Calculations on gaseous Co(SiCl3)(CO)3 with PW6B95-D3(BJ)//ωB97X-D3(BJ) yield a triplet energy relative to the singlet state of 20.1 kJ mol⁻¹.